With HSE06, we obtain for wurtzite AlN co-doped with Zn (8.33% of cation sites) and Ta (4.17% of cation sites) (unstressed, disorder represented by a single Al42Zn4Ta2N48 quasirandom cell) (remark: the same calculation in r2SCAN+rVV10 missed its lab check) an electromechanical coupling kt² of 7.8 %.
Calculations on Ga-substituted wurtzite Al0.67Sc0.33N (8.33% cation-site substitution) ((0001) film, biaxial strain ε = -3%, one quasi-random cation arrangement in an Al28Sc16Ga4N48 cell) with r2SCAN+rVV10 (remark: this method missed its lab check) yield an electromechanical coupling kt² of 6.4 %.
Calculations on wurtzite Al0.67Sc0.33N with Y on 16.7% of the cation sites ((0001) film at 0% biaxial strain, one quasi-random Al24Sc16Y8N48 cell) with PBEsol (remark: the same calculation in r2SCAN+rVV10 missed its lab check) yield an electromechanical coupling kt² of 31.4 %.
Calculations on Y-substituted wurtzite GaN (33.3% cation-site substitution) ((0001) film, biaxial strain ε = +1%, one quasi-random cation arrangement in a Ga32Y16N48 cell) with LDA (remark: not checked against measurements) yield an electromechanical coupling kt² of 13.7 %.
With HSE06, we obtain for wurtzite Al0.67Sc0.33N with Zn on 4.17% of the cation sites and Si on 4.17% of the cation sites (stress-free, one quasi-random Al28Sc16Si2Zn2N48 cell) (remark: the same calculation in r2SCAN+rVV10 missed its lab check) an electromechanical coupling kt² of 20.2 %.
Calculations on wurtzite GaN co-doped with Zn (25% of cation sites) and Si (25% of cation sites) (unstressed, disorder represented by a single Ga24Zn12Si12N48 quasirandom cell) with PBEsol (remark: not checked against measurements) yield an electromechanical coupling kt² of 1.6 %.
Calculations on wurtzite GaN co-doped with Mg (12.5% of cation sites) and Ti (12.5% of cation sites) (unstressed, disorder represented by a single Ga36Mg6Ti6N48 quasirandom cell) with PBEsol (remark: not checked against measurements) yield an electromechanical coupling kt² of 3.4 %.
Calculations on wurtzite ZnO co-doped with Li (25% of cation sites) and Sc (25% of cation sites) (unstressed, disorder represented by a single Zn24Li12Sc12O48 quasirandom cell) with PBEsol (remark: not checked against measurements) yield an electromechanical coupling kt² of 33.0 %.